First-principles data

An O atom (bonded to 4 In; 3.91 Å from the defect) at an O vacancy holding one H (charge -1; as H on metal; the missing O was bonded to 3 In and 1 Zn; nearest metals In at 1.7 Å, In at 2.3 Å, In at 2.5 Å, In at 2.5 Å and Zn at 3.5 Å) in amorphous In-Zn-O with In:Zn = 1:1 was studied in DFT-r2SCAN (remark: not checked against measurements; a learned potential made the glass; it may ionize in a larger cell; metals trap two of the electrons, and in HSE06 such forms are almost never as stable as charge +1; without the cell's charged background, about 0.2 eV higher per unit of positive charge; with the core hole its sign may differ), where its initial-state O 1s binding-energy shift (relative to its element's mean in the defect-free film) equals 0.24 eV and its initial-state O 1s binding-energy shift (relative to the same atom without the defect) equals -0.01 eV.

CaCu5-type YCu₅ (grain-boundary-free, perfectly rough surfaces (p = 0), orientationally averaged) was studied in r2SCAN with spin–orbit coupling + a Boltzmann size-effect model (remark: not checked against measurements; its bulk resistivity comes from a calculation that missed its lab check), where its square-wire resistivity at 295 K (5 nm wide) equals 32.7 μΩ cm, its square-wire resistivity at 295 K (10 nm wide) equals 21.1 μΩ cm, its square-wire resistivity at 295 K (20 nm wide) equals 15.3 μΩ cm and its square-wire resistivity at 295 K (50 nm wide) equals 11.9 μΩ cm.

Vacancy-mediated Co diffusion in cubic titanium carbide in Fm3̄m, No. 225 (C-site substitutional–vacancy pair, vacancy also on the C site) was studied in PBEsol on r2SCAN geometries (remark: the same calculation in r2SCAN missed its lab check; a lower path may be missing), where its activation energy of diffusion at a fixed vacancy concentration equals 2.06 eV.

The ligand transfer F* + HBr → Br* + HF, which hands Br to a top Zr atom (originally bonded to 5 F and 3 O) on ZrO₂(1̄11) (monoclinic, fluorinated surface, 18.0 F/nm²) (in-plane supercell area: 1.33 nm2) was studied in ωB97M-V//r2SCAN+rVV10 (remark: not checked against measurements; the ligand ends on another atom; the starting site has a lower form; the surface is metastable, as it has a lower form), where its reaction energy (from the separated reactants to the separated products) equals 0.29 eV.

Within RPBE//rev-vdW-DF2, a layer of adsorbed SiH₃ on Ni/Si-terminated NiSi(010) (lattice parameters b < a < c) (periodic surface cell of 1.16 square nanometres) (remark: not checked against measurements; at best metastable in rev-vdW-DF2) is found to have a mean formation energy per adsorbate (0.9 per nm², against SiH4(g) and H2(g)) of -0.40 eV, a mean formation energy per adsorbate (2.6 per nm², against SiH4(g) and H2(g)) of -0.40 eV, a mean formation energy per adsorbate (6.1 per nm², against SiH4(g) and H2(g)) of -0.23 eV and a mean formation energy per adsorbate (7.8 per nm², against SiH4(g) and H2(g)) of 0.09 eV.

A B monovacancy (VB) in cubic boron arsenide (net magnetization 1 μB (q = -2), 0 μB (q = -3)) was studied in HISS, where its mass-weighted displacement ΔQ between the charge states (-2/-3) equals 1.29 amu^½ Å and its largest displacement of an atom between the charge states (-2/-3) equals 0.05 Å.

Within LAK on r2SCAN geometries, an O atom (bonded to 3 Ga; 3.30 Å from the defect) at an O vacancy (charge 0; the missing O was bonded to 1 In and 2 Ga; nearest metals Ga at 1.3 Å, Ga at 1.7 Å, In at 2.5 Å, Ga at 3.1 Å and Ga at 3.4 Å) in amorphous In-Ga-Zn oxide (In:Ga:Zn = 1:4:1) (remark: such values missed their lab check; a learned potential made the glass) is found to have a quadrupole coupling C_Q of ¹⁷O of 3.92 MHz.

the fragmentation of the adsorbed aluminum amidinate Al(Me-amd)(C₂H₅)₂ into adsorbed Al(Me-amd)(C₂H₅) and adsorbed C₂H₅ on Al₃Sc(111) terminated by a plane of aluminum and scandium atoms (Me-amd: N,N'-dimethylacetamidinate) was studied in RPBE//rev-vdW-DF2 (remark: the reactant is unbound in this method, so this means little), where its activation barrier from the adsorbed reactant equals 0.58 eV.

an O₂ molecule at an interstitial site in amorphous InGaZnO with an In:Ga:Zn ratio of 5:1:3 (site by a void, relaxed structure for q = 0: triplet O₂, zero metal coordination on each O) was studied in DD-PBE0 (remark: a learned potential made the glass; not checked against measurements, and a related check on crystals missed; one site in one model), where its transition level below conduction band (0/-1) equals 0.73 eV.

Within DFT-HSE06, the vacancy-N pair (VO–NO) in baddeleyite-type hafnia (charge 0, spin 1/2, on the O site with 4 Hf at a mean 2.20 Å and the O site with 3 Hf at a mean 2.08 Å, about C1 symmetry, nucleus: O with 3 Hf at 2.05 to 2.12 Å, 3.62 Å from the atom with the most spin) is found to have a net p spin on the atom (in its PAW sphere) of 0.013 electrons.

Within B3LYP-D4/C-PCM, the third intermediate in the aqueous cleavage of the Ge-O bond of GeF3-OSiH3 (a cluster model of SiGe's oxide) by HF2⁻ (3 further explicit waters, etchant at 1 mol/L, associative path; at this point: adduct) is found to have a Ge-O distance (bond to the leaving group) of 1.970 Å.

Within PBE0-D3(BJ)/SMD//B3LYP-D4, the oxidation of the Ge–H bond in the Ge cluster model GeH(GeH₃)₂-H by H₂O₂ in aqueous solution (no further explicit waters, etchant at 1 mol/L, one-step oxidation) (remark: this method missed its lab check; the change with temperature is unreliable; a closed shell was kept, though an open one is lower; B3LYP-D4 and ωB97M-V disagree, so the saddle may be misplaced; ωB97M-V's barriers for Ge and SiGe are far above those from measured etch rates) is found to have a log10 of the Eyring rate per bond in s⁻¹ (80 °C, 1 mol/L of etchant) of -6.4.

the dissociation of GeF₂Br₂ into GeFBr₂ and F in the gas phase was studied in PBE0-D3(BJ)//ωB97X-D3(BJ) (remark: not checked against measurements), where its bond dissociation energy at 0 K equals 4.87 eV.

Within r2SCAN+rVV10, Sc-doped wurtzite GaN with Sc on 50% of cation sites ((0001) film, biaxial strain ε = -1%, one quasi-random cation arrangement in a Ga₂₄Sc₂₄N₄₈ cell) is found to have a density of 4.707 g/cm³, an effective polar phonon frequency (perpendicular to c) of 543 cm-1 and an effective polar phonon frequency (along c) of 446 cm-1.

Within r2SCAN with semicore states, a Ga atom (bonded to 4 O at 1.83 to 1.91 Å) in amorphous-phase InGaZnO₄ (pristine structure from quench run 2) (remark: such values missed their lab check; a learned potential made the glass) is found to have a quadrupole coupling C_Q of ⁷¹Ga of 18.0 MHz.

Within DFT-r2SCAN, an H atom (of a hydroxyl; nearest O at 1.022 and 1.54 Å; its O has Ga at 1.95 Å (which has 3 O), Zn at 2.26 Å (4 O), In at 2.35 Å (5 O)) at interstitial H (charge -1; as a hydroxyl; nearest metals Zn at 2.3 Å, Ga at 2.3 Å, Zn at 2.6 Å, Zn at 2.7 Å and In at 2.7 Å) in amorphous mixed oxide of indium, gallium and zinc in the atomic proportions 4:2:3 (remark: such values missed their lab check, which had only other elements; a learned potential made the glass; metals trap two of the electrons, and in HSE06 such forms are almost never as stable as charge +1) is found to have a quadrupole coupling C_Q of ²H of 0.148 MHz and a field-gradient asymmetry η of 0.04.

the gas-phase reaction of PtCl₂(CO) with Si₂H₆ giving the oxidative-addition product Pt(SiH₃)₂Cl₂(CO) was studied in ωB97X-D3(BJ) (remark: a species has a lower, rearranged form), where its Si-Si distance (broken bond, in the product) equals 2.83 Å, its Si-Si Mayer bond order (broken bond, in the product) equals 0.28, its Pt-Si distance (shorter new bond in the product) equals 2.35 Å, its Pt-Si Mayer bond order (shorter new bond in the product) equals 0.74, its Pt-Si distance (longer new bond in the product) equals 2.36 Å and its Pt-Si Mayer bond order (longer new bond in the product) equals 0.74.

monoclinic (P21/c) Hf0.5Zr0.5O2 with Ce on 6.25% of the cation sites (clamped to the polar phase's (111) plane at -1% biaxial strain, in its own lowest orientation, one quasi-random Hf15Zr15Ce2O64 cell) was studied in r2SCAN+rVV10 (remark: not checked against measurements; the monoclinic phase is strongly distorted), where its mean static permittivity (at fixed strain) equals 28.0, its static permittivity normal to the film (at fixed strain, with its long axis at about 55° to the film's normal, its twofold axis at about 55° to the film's normal and the normal within its acute angle) equals 25.2, its mean optical permittivity equals 4.86, its lowest principal static permittivity (at fixed strain) equals 17.3, its middle principal static permittivity (at fixed strain) equals 24.7 and its highest principal static permittivity (at fixed strain) equals 42.0.

the gas-phase ion-pair formation e⁻ + Sn(OH)(dmap) → Sn(dmap)⁺ + OH⁻ + e⁻ (dmap: 1-dimethylamino-2-propoxo) was studied in B2GP-PLYP-D3(BJ)//ωB97X-D3(BJ) (remark: not checked against measurements), where its thermochemical threshold energy at 0 K equals 7.69 eV.

the transition state in the aqueous cleavage of the Ge-H bond of GeH(GeH3)2-H (a cluster model of germanium) by HF2⁻ (1 further explicit water, etchant at 1 mol/L, direct path with no adduct; at this point: Ge-F forms, Ge-H breaks and H transfer) was studied in B3LYP-D4/C-PCM, where its Ge-H distance (bond to the leaving group) equals 1.894 Å, its magnitude of the imaginary frequency equals 333 cm-1, its Ge-F distance (forming bond) equals 1.996 Å and its angle between the forming bond and the bond to the leaving group equals 176 degrees.

Within ωB97M-V/SMD//B3LYP-D4, Ge–O bond cleavage in Ge(OH)F₂-OGe(OH)₃ (a cluster model of GeO₂) by H₃PO₄ in aqueous solution (3 additional explicit water molecules, 1 M etchant, associative mechanism) (remark: this method missed its lab check) is found to have a Gibbs energy of the third intermediate relative to the separated reactants (adduct, 25 °C) of -7.3 kJ/mol, a Gibbs energy of the fourth intermediate relative to the separated reactants (adduct, 25 °C) of 4.7 kJ/mol, a Gibbs energy of the fifth transition state relative to the separated reactants (Ge-O breaks, 25 °C) of 9.1 kJ/mol and a Gibbs energy of the product complex relative to the separated reactants (25 °C) of 0.0 kJ/mol.

Within transition-state theory on r2SCAN+rVV10, the reaction Si-H* + SiMe3(NMe2) → Si-NMe2* + SiHMe3 (SiMe3(NMe2) = (dimethylamino)trimethylsilane) on SiC (4H polytype, (0001) surface, one H bound to each top Si) (0.98 nm² supercell, gas pressure 10 Pa) (remark: this method missed its lab check on sticking probabilities; on the hexagonally stacked one of this polytype's two terraces; with estimated vibrations) is found to have a log10 of the net rate per site in s⁻¹, ignoring competing reactions (150 °C) of -40.0, a log10 of the net rate per site in s⁻¹, ignoring competing reactions (250 °C) of -32.9, a log10 of the net rate per site in s⁻¹, ignoring competing reactions (350 °C) of -28.0 and a log10 of the net rate per site in s⁻¹, ignoring competing reactions (450 °C) of -24.4.

The etch step (*O)3SiCl + HF(g) → (*O)3SiF + HCl(g) (HF replacing Cl) on α-cristobalite SiO₂(101) with a surface chlorine density of 4.9 nm⁻² (lateral cell size: 1.63 nm²) was studied in r2SCAN+rVV10, where its Si-F distance at the transition state (a bond that the reaction forms) equals 1.88 Å, its Cl-H distance at the transition state (a bond that the reaction forms) equals 1.61 Å, its F-H distance at the transition state (a bond that the reaction breaks) equals 1.09 Å, its Si-Cl distance at the transition state (a bond that the reaction breaks) equals 2.34 Å and its lower bound on the transition state's imaginary frequency equals 339 cm-1.

Within r2SCAN+rVV10, wurtzite-structure GaN containing 8.33 at.% zinc and 8.33 at.% titanium relative to total cations ((0001) film, biaxial strain ε = 0%, one quasi-random cation arrangement in a Ga₄₀Zn₄Ti₄N₄₈ cell) is found to have a volume per cation site of 22.88 Å³, a c/a ratio of 1.619, a mean internal parameter u of 0.3781 and a mean in-plane stress (positive if tensile) of 0.0 GPa.

An O atom (neighbours Ga at 1.89 Å (which has 5 O), In at 2.11 Å (6 O), In at 2.15 Å (6 O)) in amorphous In-Ga-O with In:Ga = 3:1 (defect-free quenched configuration #1, spectral broadening 1 eV, measured ZnO peak used as the energy calibration standard) was studied in r2SCAN with half a core hole (remark: such values missed their lab check; a learned potential made the glass), where its onset of the O K-edge absorption (where the cross-section reaches 0.25 Mb) equals 531.66 eV, its centroid of the O K-edge absorption (over 528 to 548 eV) equals 538.63 eV, its peak energy of the O K-edge absorption (1st of 3 peaks) equals 533.9 eV, its peak energy of the O K-edge absorption (2nd of 3 peaks) equals 538.8 eV and its peak energy of the O K-edge absorption (3rd of 3 peaks) equals 541.4 eV.

Within DFT-r2SCAN, hcp ruthenium (r2SCAN-relaxed structure) is found to have a ballistic conductance per area (across the (0001) plane) of 1.68 ×10¹⁵ S/m², a ballistic conductance per area (across the (10-10) plane) of 1.42 ×10¹⁵ S/m², a ballistic conductance per area (across the (11-20) plane) of 1.47 ×10¹⁵ S/m² and a ballistic conductance per area (across the (10-11) plane) of 1.62 ×10¹⁵ S/m².

SnS-type monolayer SnS (+1% equibiaxial strain, relaxation seeded with a polar structure) was studied in HSE06 on r2SCAN+rVV10 geometries (remark: not checked against measurements), where its in-plane 2D polarization equals 348 pC/m and its effective charge of a metal atom over its polar displacement equals 4.2 e.

O on N's site in beta-Si3N4 in P63/m (charge -2, spin 1/2, on the N site with 3 Si at a mean 1.74 Å, about C1 symmetry, nucleus: O with 2 Si at 1.65 to 1.68 Å, part of the defect, 1.65 Å from the atom with the most spin) was studied in PBEsol on HSE06 geometries (remark: this charge is never the stable one), where its isotropic ¹⁷O hyperfine coupling a equals -2.42 MHz, its axial ¹⁷O hyperfine coupling b (A∥ = a + 2b) equals -7.67 MHz, its quadrupole coupling eQVzz/h of ¹⁷O equals -2.59 MHz and its net spin on the atom (in its Voronoi cell) equals 0.050 electrons.

the Ir(acac)(CO)₂/B₂H₆ thermal ALD process for Ir on Ir(111) (doses: 10 Pa for 2 s then 100 Pa for 10 s, with 5 s purges, acac: acetylacetonate) was studied in a mean-field microkinetic model on r2SCAN+rVV10//rev-vdW-DF2 (worse than guessing on published processes) (remark: this model missed its lab check; the model has no sink for the precursor's carbon, so any that stays limits growth; saturation is unsure, as dense layers rebuild the surface; no growth of Ir, with solid B13C2 favoured; that may be false, as this functional puts deposition too far uphill), where its net Ir growth per cycle (100 °C) equals 0.00 atoms/nm².

Substitutional Co on the Al site (CoAl) in α-aluminum oxide (minimum-energy configuration at every charge state) was studied in DD-r2SCAN (remark: not checked against measurements), where its lowest principal value of the elastic dipole (positive if it expands the crystal) (charge 0) equals 0.9 eV, its middle principal value of the elastic dipole (positive if it expands the crystal) (charge 0) equals 1.0 eV and its highest principal value of the elastic dipole (positive if it expands the crystal) (charge 0) equals 1.0 eV.

perovskite BaTiO₃:Y,Ta (1 Y_Ti + 1 Ta_Ti per 8 f.u.) (most stable configuration found, fully relaxed, monoclinic Cm, pseudocubic a ≤ b ≤ c) was studied in DFT-PBEsol (remark: not checked against measurements; includes local shifts around the defects), where its mean polar displacement of Ti along a equals 0.090 Å, its mean polar displacement of Ti along b equals 0.090 Å and its mean polar displacement of Ti along c equals 0.194 Å.

the gas-phase dissociation WI2⁺ → WI⁺ + I was studied in ωB97M-V//ωB97X-D3(BJ) (remark: not checked against measurements; includes a large, rough spin-orbit shift), where its dissociation energy at 0 K equals 2.92 eV.